## InAlSe3(100) surface (space group Cc)
DFT (r2SCAN) results
remark: may be polar
γ_surf: 0.42 J m-2

## Rb2CaSiO4(301) surface (space group I-4)
DFT (r2SCAN) results
γ_surf: 0.72 J m-2

## Cu3HfTa3O12 (space group R-3), (12-32) surface
DFT (r2SCAN) results
γ_surf: 1.39 J m-2

## Th3ReC4(110) surface (space group Pmmm)
r²SCAN+rVV10 results
γ_surf: 1.60 J m-2

## Cd3Ga2Te2O12(101) surface (space group I41/acd)
DFT (r2SCAN) results
remark: may be polar
γ_surf: 1.09 J m-2

## Ag3CdAl2(20-21) surface (space group P-6m2)
DFT (r2SCAN) results
γ_surf: 0.82 J m-2

## Be4Si3BC3N(0001) surface (space group P3m1)
DFT (r2SCAN) results
γ_surf: 1.41 J m-2

## Li2PtAl (space group F-43m), (331) surface
DFT (r2SCAN) results
γ_surf: 1.05 J m-2

## Sc4Zr2Cu8Be12Zn3(110) surface (space group C2/m)
DFT (r2SCAN) results
γ_surf: 1.99 J m-2

## Ca3SbN (space group P63/mmc), (10-10) surface
DFT (r2SCAN) results
γ_surf: 0.86 J m-2

## TaVN2(20-21) surface (space group P-6m2)
DFT (r2SCAN) results
γ_surf: 2.93 J m-2

## La3RhC4 (space group C2/m), (100) surface
DFT (r2SCAN) results
γ_surf: 1.11 J m-2

## CaCu2ZrO4(010) surface (space group Pbcm)
DFT (r2SCAN) results
γ_surf: 0.77 J m-2

## ScHfFe4(10-13) surface (space group P63mc)
DFT (r2SCAN) results
γ_surf: 2.31 J m-2

## Sr8Al12SbO24I(211) surface (space group P-43m)
DFT (r2SCAN) results
remark: may be polar
γ_surf: 1.29 J m-2

## Cu2RhGeSe4(112) surface (space group I-42m)
DFT (r2SCAN) results
γ_surf: 0.36 J m-2

## AlB2-type magnesium diboride(11-22) surface (space group P6/mmm)
DFT (PBEsol) results
γ_surf: 2.08 J m-2

## Y7CdGa16(0001) surface (space group P6/mmm)
DFT (r2SCAN) results
γ_surf: 1.35 J m-2

## Sc4ZrN4(31-2) surface (space group C2/m)
DFT (r2SCAN) results
γ_surf: 1.43 J m-2

## TiAuB(0001) surface (space group P-3m1)
DFT (r2SCAN) results
γ_surf: 0.88 J m-2

## ScHfN2(110) surface (space group P4/mmm)
DFT (PBEsol) results
γ_surf: 1.56 J m-2

## SnTe3(210) surface (space group P4/mmm)
r²SCAN+rVV10 results
γ_surf: 0.33 J m-2

## Cd2Al2O5(110) surface (space group Ima2)
DFT (r2SCAN) results
γ_surf: 1.34 J m-2

## MgInPTe(110) surface (space group Pmn21)
r²SCAN+rVV10 results
γ_surf: 0.54 J m-2